Calculated properties

Q: What does DFT (r2SCAN) give for half-Heusler MgAuSn (remark: not checked against measurements)?
A: The fraction of the Fermi surface area on open sheets is 94 % and the contribution of closed hole sheets to the total Fermi surface area is 6 %.

Q: What does DFT (r2SCAN) give for LuOs2 (P63/mmc) (remark: not checked against measurements)?
A: The fraction of the Fermi surface area on open sheets is 96 % and the contribution of closed hole sheets to the total Fermi surface area is 3 %.

Task: estimate the DFT (r2SCAN) result for YRh2Si2 (I4/mmm) (remark: not checked against measurements).
Answer: fraction of the Fermi surface area on open sheets 66 % and contribution of closed hole sheets to the total Fermi surface area 34 %

Q: What does DFT (r2SCAN) give for HfRuP (P-62m) (remark: not checked against measurements; the lattice has imaginary phonons at 295 K in one or more functionals)?
A: The fraction of the Fermi surface area on open sheets is 57 %, the contribution of closed hole sheets to the total Fermi surface area is 38 % and the relative Fermi surface area of closed electron-like pockets is 4 %.

Task: estimate the DFT (r2SCAN) result for ZrNiGa (P-62m, hexagonal) (remark: not checked against measurements; the lattice has imaginary phonons at 295 K in one or more functionals).
Answer: fraction of the Fermi surface area on open sheets 100 %

Q: What does DFT (r2SCAN) give for fluorite-type CoSi2 (Fm-3m) (remark: not checked against measurements)?
A: The contribution of closed hole sheets to the total Fermi surface area is 100 %.

Q: What does DFT (r2SCAN) give for ScNi (Pm-3m, cubic) (remark: not checked against measurements)?
A: The fraction of the Fermi surface area on open sheets is 82 % and the relative Fermi surface area of closed electron-like pockets is 18 %.

Q: What does DFT (r2SCAN) give for hexagonal pentatitanium trisilicide (remark: not checked against measurements)?
A: The fraction of the Fermi surface area on open sheets is 33 %, the contribution of closed hole sheets to the total Fermi surface area is 55 % and the relative Fermi surface area of closed electron-like pockets is 12 %.

Task: estimate the DFT (r2SCAN) result for hexagonal ReB2 (P63/mmc) (remark: not checked against measurements).
Answer: fraction of the Fermi surface area on open sheets 93 % and contribution of closed hole sheets to the total Fermi surface area 7 %

Q: What does DFT (r2SCAN) give for calcium nickel nitride (CaNiN) (P4₂/mmc, tetragonal) (remark: not checked against measurements)?
A: The fraction of the Fermi surface area on open sheets is 100 %.

Q: What does DFT (r2SCAN) give for HfCo₂Si₂ (I4/mmm, tetragonal) (remark: not checked against measurements)?
A: The relative Fermi surface area of closed electron-like pockets is 51 % and the contribution of closed hole sheets to the total Fermi surface area is 49 %.

Q: What does DFT (r2SCAN) give for face-centered cubic lead (remark: not checked against measurements; the lattice has imaginary phonons at 295 K in one or more functionals)?
A: The fraction of the Fermi surface area on open sheets is 62 % and the contribution of closed hole sheets to the total Fermi surface area is 38 %.

Task: estimate the DFT (r2SCAN) result for CaCo₂Si₂ (I4/mmm, tetragonal) (remark: not checked against measurements).
Answer: contribution of closed hole sheets to the total Fermi surface area 53 % and fraction of the Fermi surface area on open sheets 47 %

Q: What does DFT (r2SCAN) give for D019 Ni₃Sn (remark: not checked against measurements)?
A: The fraction of the Fermi surface area on open sheets is 96 %, the contribution of closed hole sheets to the total Fermi surface area is 2 % and the relative Fermi surface area of closed electron-like pockets is 2 %.

Task: estimate the DFT (r2SCAN) result for Al5Mo (R-3c) (remark: not checked against measurements).
Answer: fraction of the Fermi surface area on open sheets 97 % and relative Fermi surface area of closed electron-like pockets 3 %

Task: estimate the DFT (r2SCAN) result for NbAu₂ (P6/mmm, hexagonal) (remark: not checked against measurements; the lattice has imaginary phonons at 295 K in one or more functionals).
Answer: fraction of the Fermi surface area on open sheets 48 %, relative Fermi surface area of closed electron-like pockets 27 % and contribution of closed hole sheets to the total Fermi surface area 24 %